DFT results

DFT-r2SCAN gives tetragonal ZrRb2Cl4Br2 (101) (space group I4/m) (17.9 Å thick film) a conduction band minimum below the vacuum level of 3.33 eV. DFT-r2SCAN gives Ga replacing Zn in orthorhombic ZnCd2SSe2 (space group Cmc2_1) (1 in every 6 substituted) a substitution energy E_sub of 1.42 eV. vdW-DF3-opt1 predicts that Cd substituting for In in CuInBrI3 (space group P1) (1 in 5) has a computed widest DOS gap near the Fermi level EF of 1.327 eV and a computed gap between the highest occupied and lowest unoccupied levels of 0.000 eV. DFT-r2SCAN gives Sn replacing Bi in rhombohedral BiScMg2O6 (space group R3) (1 in every 4 substituted) a substitution energy E_sub of -0.62 eV. PET-OMat-S (machine-learned potential) gives Mn8Fe3NiAs4 (space group P-43m) a bulk modulus K of 168 GPa. HSE12s gives Ga2SeS (space group Pm) a computed direct band gap of 2.066 eV and a harmonic mean of the directional hole effective masses of 0.411 m_0. HSE12 gives orthorhombic Zn2BeTe3 (100) (space group Imm2) (10.4 Å thick film) (remark: doubtful: it includes the strain energy of another functional's geometry) a surface energy per unit area of 0.31 J/m². r2SCAN+SOC predicts that a neutral Zn-on-Zr antisite defect in hexagonal Zn3Zr (space group P6_3/mmc) (24-atom host supercell) has a DOS within ~0.4 eV of EF of 0.430 states/eV per atom. MS-PBEl gives cubic AgNiMg2 (space group Fm-3m) a DOS within ~0.4 eV of EF of 0.426 states/eV per atom. N12 gives an atomically thin sheet of MoReW2S6Se2 an enthalpy of formation of -0.68 eV/atom. DFT-HSE06 predicts that Te replacing Cu (site 2 of 2) in kesterite-type ZnCu2GeS4 (1 in every 8 substituted) has a computed gap between the highest occupied and lowest unoccupied levels of 0.881 eV, a net μ_spin per cell of 1 μB and a largest on-site spin moment of 0.312 μB. rev-vdW-DF2 predicts that monoclinic Al2GaAs3 (space group Pm) (remark: doubtful: it includes the strain energy of another functional's geometry) has an enthalpy of formation of -0.44 eV/atom. DFT-r2SCAN predicts that Mo replacing Ta in trigonal Ta2Hf2CN3 (space group P-3m1) (1 in every 8 substituted) has a length of lattice vector a of 3.069 angstrom, a lattice constant c of 10.93 angstrom, a mean dopant–neighbour distance over the 6 closest atoms of 2.226 angstrom and a relative change in volume per atom of -0.438 %. rev-vdW-DF2 predicts that an atomically thin sheet of monoclinic MgGeO3 (space group P2_1/m) (1-layer) has a conduction band minimum below the vacuum level of 4.53 eV. DD-PBE0 gives a neutral vacant H site (site 1 of 2) in α-CaB2H8 (space group Fddd) (44-atom host supercell) a computed gap between the highest occupied and lowest unoccupied levels of 4.169 eV, a net μ_spin per cell of 1 μB and a largest on-site spin moment of 0.331 μB. DFT-HSE06 predicts that tetragonal Mg2NaRbP2 (space group P4mm) has a computed widest DOS gap near the Fermi level EF of 1.913 eV and a computed gap between the highest occupied and lowest unoccupied levels of 1.913 eV. DFT-PBEsol predicts that a neutral In-on-Zn antisite defect (4-fold site) in tetragonal In4Zn3La2Mg (space group P-4m2) (relative to the pure elements, supercell of 30 atoms) has a formation enthalpy of -0.26 eV. DFT-r2SCAN predicts that a neutral vacant Si site (10-fold site) in orthorhombic Mn6B2Si (space group Immm) (relative to the pure elements, supercell of 36 atoms) (remark: doubtful: the cells may be in different spin or electronic states, so their differences needn't come from the stated change) has a formation enthalpy of -3.12 eV. r2SCAN+D3(BJ) predicts that an atomically thin sheet of monoclinic Pb2MgI6 (space group C2/m) (number of layers: 2) has an ionization potential of 6.33 eV. mBEEF gives tetragonal AlPt5 (110) (space group P4/mmm) (3.9 Å thick film) a computed band gap of 0.00 eV. DFT (LDA) gives monoclinic Sb2AsTe2 (space group C2/m) (remark: doubtful: it includes the strain energy of another functional's geometry) an enthalpy of formation of -0.01 eV/atom. DFT-HSE06 predicts that a neutral Al-on-As antisite defect (site 1 of 3) in rhombohedral Al6GaP4As3 (space group R3m) (relative to the pure elements, supercell of 42 atoms) (remark: doubtful: it includes the strain energy of another functional's geometry) has a formation enthalpy of 4.33 eV. DFT-HSE06 gives orthorhombic ScAsSe (001) (space group Pnma) (9.0 Å thick film) a conduction band minimum below the vacuum level of 4.33 eV. DFT-PBEsol predicts that tetragonal In2Ba2O5 (space group P4/mmm) has an enthalpy of formation of -2.08 eV/atom.